Relaxed structures from a DFT study of CH4 adsorbed on bare Ag(111)

They can include metastable forms and reference structures, such as a clean host or a free molecule. Learned potentials proposed many of the starting structures, and made any amorphous part.

A slab (Ag64CH4), relaxed in r2SCAN+rVV10 with the first 32 atoms held:
69
Lattice="11.5303 0 0 -5.7651 9.9855 0 0 0 24" pbc="T T F"
Ag 0 1.664 5
Ag 2.883 1.664 5
Ag 5.765 1.664 5
Ag 8.648 1.664 5
Ag -1.441 4.161 5
Ag 1.441 4.161 5
Ag 4.324 4.161 5
Ag 7.206 4.161 5
Ag -2.883 6.657 5
Ag 0 6.657 5
Ag 2.883 6.657 5
Ag 5.765 6.657 5
Ag -4.324 9.153 5
Ag -1.441 9.153 5
Ag 1.441 9.153 5
Ag 4.324 9.153 5
Ag 1.441 0.832 7.354
Ag 4.324 0.832 7.354
Ag 7.206 0.832 7.354
Ag 10.089 0.832 7.354
Ag 0 3.329 7.354
Ag 2.883 3.329 7.354
Ag 5.765 3.329 7.354
Ag 8.648 3.329 7.354
Ag -1.441 5.825 7.354
Ag 1.441 5.825 7.354
Ag 4.324 5.825 7.354
Ag 7.206 5.825 7.354
Ag -2.883 8.321 7.354
Ag 0 8.321 7.354
Ag 2.883 8.321 7.354
Ag 5.765 8.321 7.354
Ag 2.861 0.014 9.689
Ag 5.742 0.014 9.69
Ag 8.623 0.014 9.689
Ag 11.507 0.013 9.69
Ag 1.419 2.51 9.69
Ag 4.301 2.509 9.691
Ag 7.183 2.51 9.69
Ag 10.066 2.51 9.69
Ag -0.023 5.006 9.691
Ag 2.859 5.005 9.69
Ag 5.742 5.005 9.69
Ag 8.625 5.006 9.69
Ag -1.464 7.503 9.69
Ag 1.417 7.503 9.69
Ag 4.301 7.503 9.691
Ag 7.183 7.503 9.691
Ag -0.025 1.681 12.032
Ag 2.858 1.679 12.033
Ag 5.74 1.679 12.033
Ag 8.622 1.68 12.034
Ag -1.467 4.176 12.034
Ag 1.416 4.176 12.033
Ag 4.298 4.175 12.033
Ag 7.182 4.175 12.034
Ag -2.907 6.671 12.032
Ag -0.026 6.672 12.034
Ag 2.855 6.671 12.029
Ag 5.741 6.668 12.028
Ag -4.347 9.17 12.028
Ag -1.466 9.168 12.034
Ag 1.415 9.168 12.033
Ag 4.296 9.172 12.027
H 4.491 7.577 14.946
H 6.268 7.671 14.949
H 5.3 9.161 15
C 5.352 8.124 15.331
H 5.353 8.086 16.419

A slab (Ag64CH4), relaxed in r2SCAN+rVV10 with the first 32 atoms held:
69
Lattice="11.5303 0 0 -5.7651 9.9855 0 0 0 24" pbc="T T F"
Ag 0 1.664 5
Ag 2.883 1.664 5
Ag 5.765 1.664 5
Ag 8.648 1.664 5
Ag -1.441 4.161 5
Ag 1.441 4.161 5
Ag 4.324 4.161 5
Ag 7.206 4.161 5
Ag -2.883 6.657 5
Ag 0 6.657 5
Ag 2.883 6.657 5
Ag 5.765 6.657 5
Ag -4.324 9.153 5
Ag -1.441 9.153 5
Ag 1.441 9.153 5
Ag 4.324 9.153 5
Ag 1.441 0.832 7.354
Ag 4.324 0.832 7.354
Ag 7.206 0.832 7.354
Ag 10.089 0.832 7.354
Ag 0 3.329 7.354
Ag 2.883 3.329 7.354
Ag 5.765 3.329 7.354
Ag 8.648 3.329 7.354
Ag -1.441 5.825 7.354
Ag 1.441 5.825 7.354
Ag 4.324 5.825 7.354
Ag 7.206 5.825 7.354
Ag -2.883 8.321 7.354
Ag 0 8.321 7.354
Ag 2.883 8.321 7.354
Ag 5.765 8.321 7.354
Ag 2.86 0.013 9.69
Ag 5.742 0.013 9.69
Ag 8.625 0.013 9.691
Ag 11.508 0.013 9.69
Ag 1.42 2.51 9.689
Ag 4.301 2.51 9.69
Ag 7.183 2.51 9.69
Ag 10.067 2.51 9.69
Ag -0.023 5.006 9.691
Ag 2.86 5.005 9.69
Ag 5.743 5.006 9.691
Ag 8.625 5.006 9.691
Ag -1.464 7.502 9.691
Ag 1.419 7.501 9.69
Ag 4.301 7.501 9.69
Ag 7.184 7.502 9.691
Ag -0.023 1.68 12.029
Ag 2.858 1.679 12.033
Ag 5.739 1.679 12.031
Ag 8.622 1.683 12.027
Ag -1.466 4.176 12.033
Ag 1.417 4.175 12.033
Ag 4.299 4.175 12.033
Ag 7.181 4.176 12.034
Ag -2.907 6.672 12.033
Ag -0.025 6.671 12.034
Ag 2.858 6.671 12.032
Ag 5.741 6.671 12.034
Ag -4.348 9.168 12.033
Ag -1.466 9.168 12.034
Ag 1.413 9.165 12.027
Ag 4.302 9.165 12.027
H 9.338 1.198 14.945
H 7.873 0.189 14.975
H 3.714 9.411 14.975
C 8.9 0.278 15.331
H 8.91 0.298 16.42

A slab (Ag64CH4), relaxed in rev-vdW-DF2 with the first 32 atoms held:
69
Lattice="11.6167 0 0 -5.8084 10.0604 0 0 0 24.18" pbc="T T F"
Ag 0 1.676 5.037
Ag 2.905 1.676 5.037
Ag 5.808 1.676 5.037
Ag 8.713 1.676 5.037
Ag -1.452 4.192 5.037
Ag 1.452 4.192 5.037
Ag 4.356 4.192 5.037
Ag 7.26 4.192 5.037
Ag -2.905 6.707 5.037
Ag 0 6.707 5.037
Ag 2.905 6.707 5.037
Ag 5.808 6.707 5.037
Ag -4.356 9.222 5.037
Ag -1.452 9.222 5.037
Ag 1.452 9.222 5.037
Ag 4.356 9.222 5.037
Ag 1.452 0.838 7.409
Ag 4.356 0.838 7.409
Ag 7.26 0.838 7.409
Ag 10.165 0.838 7.409
Ag 0 3.354 7.409
Ag 2.905 3.354 7.409
Ag 5.808 3.354 7.409
Ag 8.713 3.354 7.409
Ag -1.452 5.869 7.409
Ag 1.452 5.869 7.409
Ag 4.356 5.869 7.409
Ag 7.26 5.869 7.409
Ag -2.905 8.383 7.409
Ag 0 8.383 7.409
Ag 2.905 8.383 7.409
Ag 5.808 8.383 7.409
Ag 2.882 0.013 9.763
Ag 5.786 0.014 9.764
Ag 8.69 0.014 9.764
Ag 11.594 0.012 9.762
Ag 1.43 2.528 9.762
Ag 4.334 2.528 9.763
Ag 7.238 2.528 9.763
Ag 10.142 2.528 9.762
Ag -0.023 5.044 9.764
Ag 2.883 5.044 9.762
Ag 5.786 5.043 9.763
Ag 8.689 5.044 9.762
Ag -1.475 7.559 9.762
Ag 1.43 7.559 9.762
Ag 4.335 7.559 9.762
Ag 7.237 7.559 9.762
Ag -0.024 1.69 12.121
Ag 2.88 1.691 12.124
Ag 5.784 1.692 12.123
Ag 8.688 1.691 12.124
Ag -1.48 4.205 12.118
Ag 1.432 4.204 12.117
Ag 4.333 4.207 12.124
Ag 7.236 4.207 12.124
Ag -2.929 6.722 12.121
Ag -0.024 6.726 12.118
Ag 2.881 6.722 12.12
Ag 5.784 6.722 12.124
Ag -4.381 9.237 12.123
Ag -1.477 9.237 12.124
Ag 1.428 9.237 12.123
Ag 4.333 9.237 12.123
H 0.077 4.043 15.082
H -0.839 5.582 15.075
H 0.952 5.607 15.069
C 0.065 5.08 15.445
H 0.069 5.087 16.542

A slab (Ag64CH4), relaxed in vdW-DF2 with the first 32 atoms held:
69
Lattice="12.2405 0 0 -6.1203 10.6006 0 0 0 25.4784" pbc="T T F"
Ag 0 1.767 5.308
Ag 3.061 1.767 5.308
Ag 6.12 1.767 5.308
Ag 9.181 1.767 5.308
Ag -1.53 4.417 5.308
Ag 1.53 4.417 5.308
Ag 4.59 4.417 5.308
Ag 7.65 4.417 5.308
Ag -3.061 7.067 5.308
Ag 0 7.067 5.308
Ag 3.061 7.067 5.308
Ag 6.12 7.067 5.308
Ag -4.59 9.717 5.308
Ag -1.53 9.717 5.308
Ag 1.53 9.717 5.308
Ag 4.59 9.717 5.308
Ag 1.53 0.883 7.807
Ag 4.59 0.883 7.807
Ag 7.65 0.883 7.807
Ag 10.71 0.883 7.807
Ag 0 3.534 7.807
Ag 3.061 3.534 7.807
Ag 6.12 3.534 7.807
Ag 9.181 3.534 7.807
Ag -1.53 6.184 7.807
Ag 1.53 6.184 7.807
Ag 4.59 6.184 7.807
Ag 7.65 6.184 7.807
Ag -3.061 8.834 7.807
Ag 0 8.834 7.807
Ag 3.061 8.834 7.807
Ag 6.12 8.834 7.807
Ag 3.052 0.005 10.292
Ag 6.112 0.005 10.292
Ag 9.172 0.005 10.292
Ag 12.232 0.004 10.292
Ag 1.522 2.653 10.29
Ag 4.582 2.655 10.292
Ag 7.642 2.655 10.292
Ag 10.703 2.653 10.29
Ag -0.008 5.305 10.291
Ag 3.054 5.306 10.29
Ag 6.112 5.305 10.292
Ag 9.171 5.306 10.29
Ag -1.54 7.956 10.29
Ag 1.524 7.956 10.29
Ag 4.583 7.956 10.292
Ag 7.641 7.956 10.291
Ag -0.004 1.77 12.8
Ag 3.056 1.769 12.803
Ag 6.116 1.77 12.801
Ag 9.176 1.769 12.802
Ag -1.539 4.417 12.789
Ag 1.529 4.418 12.791
Ag 4.586 4.42 12.803
Ag 7.645 4.42 12.803
Ag -3.065 7.07 12.799
Ag -0.004 7.075 12.79
Ag 3.055 7.069 12.801
Ag 6.116 7.07 12.802
Ag -4.595 9.72 12.802
Ag -1.535 9.72 12.803
Ag 1.526 9.72 12.802
Ag 4.586 9.72 12.801
H -0.998 4.817 16.059
H 0.781 4.797 16.091
H -0.092 6.348 16.075
C -0.11 5.321 16.441
H -0.129 5.322 17.531
